DFT results

Compound, Symmetry, System, Theory, Remark, Result
cubic CaLi2, "Fd-3m, no. 227", at the lattice parameters of CaAl2, r2SCAN, -, "near-Fermi-level density of states (DOS, window half-width ≈ 0.2 eV) 0.740 states/eV per atom; Drude plasma energy ħω_p averaged over directions 4.971 eV; bulk resistivity × MFP, directional mean 10.84 10⁻¹⁶ Ω m²"
orthorhombic NbZr2C, "Cmcm, no. 63", biaxially strained by +3% in the (010) plane, r2SCAN, -, "near-Fermi-level density of states (DOS, window half-width ≈ 0.2 eV) 0.883 states/eV per atom; strain energy 25.09 meV per atom; average in-plane stress (tensile positive) 7.597 GPa"
rhombohedral Ti2GeN, "R-3m, no. 166", -, r2SCAN, "doubtful: the average over energy may be far from the value at the Fermi level itself, and can even change the other way", "near-Fermi-level density of states (DOS, window half-width ≈ 0.2 eV) 0.613 states/eV per atom; average vF 4.162 10⁵ m/s"
orthorhombic Sn2GePb5, "Cmm2, no. 35", "biaxially strained by +3% in the (001) plane, cell otherwise fixed", HSE06, -, "near-Fermi-level density of states (DOS, window half-width ≈ 0.2 eV) 0.171 states/eV per atom; strain energy 15.17 meV per atom; average in-plane stress (tensile positive) 2.016 GPa"
tetragonal TaAgCo2, "P4/mmm, no. 123", at the lattice parameters of TaAgAl2, OFR2, -, "near-Fermi-level density of states (DOS, window half-width ≈ 0.2 eV) 0.982 states/eV per atom; average vF 3.747 10⁵ m/s"
hexagonal AlZr3, "P-6m2, no. 187", at the lattice parameters of MgZr3, r2SCAN, -, "near-Fermi-level density of states (DOS, window half-width ≈ 0.2 eV) 1.111 states/eV per atom; average vF 2.776 10⁵ m/s; Drude plasma energy ħω_p averaged over directions 3.619 eV; unscreened plasma energy in the basal plane 3.753 eV; Drude plasma frequency for light polarized along c 3.335 eV; bulk resistivity × MFP, directional mean 13.70 10⁻¹⁶ Ω m²"
tetragonal Mg6InAl, "P4/mmm, no. 123", -, HSE06, "doubtful: the k-mesh, or the interpolation on it, may be too coarse", "near-Fermi-level density of states (DOS, window half-width ≈ 0.2 eV) 0.371 states/eV per atom"
rhombohedral In2Te, "R-3m, no. 166", under 8 GPa pressure, vdW-DF-cx, -, "near-Fermi-level density of states (DOS, window half-width ≈ 0.2 eV) 0.331 states/eV per atom"
Zr3BN, R32, -, HSE12, -, "near-Fermi-level density of states (DOS, window half-width ≈ 0.2 eV) 0.430 states/eV per atom"
hexagonal Zr2PtPdGe2, "P-6m2, no. 187", -, PBEsol, -, "near-Fermi-level density of states (DOS, window half-width ≈ 0.2 eV) 0.661 states/eV per atom; Drude plasma energy ħω_p averaged over directions 4.911 eV; unscreened plasma energy in the basal plane 3.078 eV; Drude plasma frequency for light polarized along c 7.309 eV; bulk resistivity × MFP, directional mean 10.09 10⁻¹⁶ Ω m²; resistivity–mean free path product in the basal plane 32.02 10⁻¹⁶ Ω m²"
tetragonal Mg2Sc2Cu, "I4/mmm, no. 139", under uniaxial strain of -0.5% in the [100] direction, LDA, -, "near-Fermi-level density of states (DOS, window half-width ≈ 0.2 eV) 0.948 states/eV per atom"
rhombohedral Cd2InN, "R-3m, no. 166", at the lattice parameters of Mg2InN, LDA, -, "near-Fermi-level density of states (DOS, window half-width ≈ 0.2 eV) 0.409 states/eV per atom; average vF 4.657 10⁵ m/s"
cubic PbWO3, "Pm-3m, no. 221", -, vdW-DF3-opt1, -, "near-Fermi-level density of states (DOS, window half-width ≈ 0.2 eV) 0.414 states/eV per atom; shear modulus (VRH average) 41.51 GPa; E_VRH 117.0 GPa; C11 349.5 GPa; C12 149.8 GPa; C44 20.88 GPa"
trigonal HfZrS3Te, "P3m1, no. 156", -, BLYP+SOC, -, "near-Fermi-level density of states (DOS, window half-width ≈ 0.2 eV) 0.239 states/eV per atom"
cubic PtAg3, "Pm-3m, no. 221", -, rSCAN, -, "near-Fermi-level density of states (DOS, window half-width ≈ 0.2 eV) 0.295 states/eV per atom; average vF 9.739 10⁵ m/s"
tetragonal SrYSi, "I4/mmm, no. 139", -, r2SCAN+SOC, -, "near-Fermi-level density of states (DOS, window half-width ≈ 0.2 eV) 0.288 states/eV per atom"
2H-TaSe2, P63/mmc, +1.12% shear strain between [1-100] and [0001], HSE06+D3(BJ), -, "near-Fermi-level density of states (DOS, window half-width ≈ 0.2 eV) 0.647 states/eV per atom; strain energy 0.113 meV per atom; shear component of the stress tensor 0.159 GPa"
HfTi3Zn2, P-3m1, -, r2SCAN-L, -, "near-Fermi-level density of states (DOS, window half-width ≈ 0.2 eV) 1.021 states/eV per atom; spin polarization near the Fermi level -18.34 %; maximum local spin moment 0.922 μB"
hexagonal Y4SnN2S, "P-6m2, no. 187", -, HSEsol, -, "near-Fermi-level density of states (DOS, window half-width ≈ 0.2 eV) 0.257 states/eV per atom"
hexagonal Mo2AuC, "P6_3/mmc, no. 194", -, PBEsol, -, "near-Fermi-level density of states (DOS, window half-width ≈ 0.2 eV) 0.623 states/eV per atom; shear modulus (VRH average) 88.93 GPa; E_VRH 237.2 GPa; C11 363.3 GPa; C12 166.2 GPa; C13 180.7 GPa"
hexagonal Hf2Al, "P6_3/mmc, no. 194", -, vdW-DF-cx, -, "near-Fermi-level density of states (DOS, window half-width ≈ 0.2 eV) 0.831 states/eV per atom"
tetragonal Zr2Nb2Zn, "I4/mmm, no. 139", -, SCAN, -, "near-Fermi-level density of states (DOS, window half-width ≈ 0.2 eV) 1.010 states/eV per atom"
monoclinic W2TaMo3, "P2/m, no. 10", -, LDA, -, "near-Fermi-level density of states (DOS, window half-width ≈ 0.2 eV) 0.437 states/eV per atom"
monoclinic Pb7Sn3, "C2/m, no. 12", at the lattice parameters of In7Sn3, PBEsol, doubtful, "near-Fermi-level density of states (DOS, window half-width ≈ 0.2 eV) 0.436 states/eV per atom"
rhombohedral SrAl2Zn2Ga2, "R-3m, no. 166", at the lattice parameters of SrMg2Zn2Ga2, PBEsol, -, "near-Fermi-level density of states (DOS, window half-width ≈ 0.2 eV) 0.335 states/eV per atom"
Ba2Rh, P-3m1, -, LDA, -, "near-Fermi-level density of states (DOS, window half-width ≈ 0.2 eV) 0.662 states/eV per atom; average vF 4.612 10⁵ m/s"
tetragonal Sc3ZrSn2, "P-4m2, no. 115", -, MS0, -, "near-Fermi-level density of states (DOS, window half-width ≈ 0.2 eV) 0.752 states/eV per atom"
monoclinic titanium tritelluride (TiTe3), "P2_1/m, no. 11", under 4 GPa pressure, HSE06+D3(BJ), -, "near-Fermi-level density of states (DOS, window half-width ≈ 0.2 eV) 0.225 states/eV per atom"
tetragonal AgCu5, "P4/mmm, no. 123", under uniaxial strain of +1.5% in the [110] direction, r2SCAN+SOC, -, "near-Fermi-level density of states (DOS, window half-width ≈ 0.2 eV) 0.290 states/eV per atom; strain energy 0.769 meV per atom; uniaxial stress (tension positive) 1.000 GPa"
monoclinic In3AlN3Sb, "Cm, no. 8", -, LDA, -, "near-Fermi-level density of states (DOS, window half-width ≈ 0.2 eV) 0.047 states/eV per atom"
cubic RhZn, "Pm-3m, no. 221", at the lattice parameters of RhAl, HSE06, -, "near-Fermi-level density of states (DOS, window half-width ≈ 0.2 eV) 0.345 states/eV per atom; average vF 9.713 10⁵ m/s"
rhombohedral Cu3Se2, "R32, no. 155", at the lattice parameters of Pd3Se2, WC, -, "near-Fermi-level density of states (DOS, window half-width ≈ 0.2 eV) 0.958 states/eV per atom"